First-principles data

Hf2W3Ru (R-3m), (01-12) surface; DFT-r2SCAN; γ$_{surf}$ 3.09 J m-2
tetragonal BeGeSb$_2$ (I$\bar{4}$2d), (110) facet; r2SCAN+rVV10; γ$_{surf}$ 0.90 J m-2
tetragonal Pd$_3$Pb$_3$Bi$_4$ (I422), (103) facet; r2SCAN+rVV10; γ$_{surf}$ 0.66 J m-2
monoclinic Li$_3$BiZn$_2$O$_6$ (C2/m), (11$\bar{1}$) facet; r2SCAN+rVV10; γ$_{surf}$ 0.97 J m-2
tetragonal ZnTaReON$_3$ (P$\bar{4}$m2), (110) facet; DFT-r2SCAN (remark: may be polar); γ$_{surf}$ 1.61 J m-2
Sb4Si3O12 (I-43d), (211) surface; r2SCAN+rVV10 (remark: may be polar); γ$_{surf}$ 1.10 J m-2
triclinic KNa$_7$(C$_2$O$_4$)$_4$ (P1), (12$\bar{1}$) facet; r2SCAN+rVV10; γ$_{surf}$ 0.36 J m-2
tetragonal W$_4$ReB$_2$P (I4/mcm), (114) facet; DFT-r2SCAN; γ$_{surf}$ 2.44 J m-2
orthorhombic Li$_3$Ni$_2$ZnAs$_3$ (Amm2), (100) facet, spin-unpolarized; r2SCAN+rVV10; γ$_{surf}$ 0.90 J m-2
orthorhombic MgGaCrO$_4$ (Imma), (110) facet; DFT-r2SCAN (remark: may be polar); γ$_{surf}$ 1.89 J m-2
cubic Sc$_3$Al$_5$O$_{12}$ (Ia$\bar{3}$d), (110) facet; DFT-r2SCAN; γ$_{surf}$ 2.19 J m-2
tetragonal NaLa$_2$Al$_3$Hf$_2$O$_{12}$ (I4$_1$/acd), (110) facet; DFT-r2SCAN (remark: perhaps lowered by a distortion); γ$_{surf}$ 2.48 J m-2